Simulation summary

BaSrCuAsO (Cm, #8)
functional: SevenNet-0+D3(BJ) (machine-learned potential)
remark: doubtful: a label or description may not fit the structure that was computed
E − E(Pm order, 57% unlike pairs): 8.005 meV/atom